HISS gives substitutional phosphorus on the silicon site in sinoite (Si<sub>2</sub>N<sub>2</sub>O) (net spin 1 μB at charge 0 and 0 μB at charge -1) (remark: one charge is never the lowest (negative U); it has rearranged away from the named sites; one vibration describes it poorly; such values missed their lab check) a Huang–Rhys factor S for relaxation in charge state 0 from the geometry of charge state -1 of 45, an effective vibrational energy ħΩ of the charge 0 state along the 0/-1 configuration coordinate of 58 meV, a Huang–Rhys factor S for relaxation in charge state -1 from the geometry of charge state 0 of 62, an effective vibrational energy ħΩ of the charge -1 state along the 0/-1 configuration coordinate of 42 meV and an emission FWHM at 0 K for hole capture in charge state -1 of 0.55 eV.

HISS predicts that a complex of substitutional carbon on the silicon site and substitutional germanium on the silicon site in α-quartz SiO<sub>2</sub> (space group P3<sub>2</sub>21) (net spin 0 μB at charge 0 and 1 μB at charge -1) (remark: one charge is never the lowest (negative U); one vibration describes it poorly; from an extrapolated curve; such values missed their lab check) has a Huang–Rhys factor S for relaxation in charge state -1 from the geometry of charge state 0 of 81.

DD-r2SCAN predicts that an oxygen vacancy defect in zircon (ZrSiO<sub>4</sub>) (net spin 0 μB at charge +2 and 1 μB at charge +1) (remark: one charge is never the lowest (negative U); one vibration describes it poorly; such values missed their lab check) has a Huang–Rhys factor S for relaxation in charge state +2 from the geometry of charge state +1 of 36, an effective vibrational energy ħΩ of the charge +2 state along the +2/+1 configuration coordinate of 75 meV, a Huang–Rhys factor S for relaxation in charge state +1 from the geometry of charge state +2 of 35, an effective vibrational energy ħΩ of the charge +1 state along the +2/+1 configuration coordinate of 46 meV and an emission FWHM at 0 K for hole capture in charge state +1 of 0.58 eV.

DD-r2SCAN predicts that a calcium vacancy defect in CaF<sub>2</sub> (space group Fm-3m) (net spin 1 μB at charge +1 and 0 μB at charge 0) (remark: one vibration describes it poorly; such values missed their lab check) has a Huang–Rhys factor S for relaxation in charge state +1 from the geometry of charge state 0 of 71, an effective vibrational energy ħΩ of the charge +1 state along the +1/0 configuration coordinate of 33 meV, a Huang–Rhys factor S for relaxation in charge state 0 from the geometry of charge state +1 of 120, an effective vibrational energy ħΩ of the charge 0 state along the +1/0 configuration coordinate of 32 meV and a full width at half maximum of the emission band at 0 K for electron capture at charge +1 of 0.90 eV.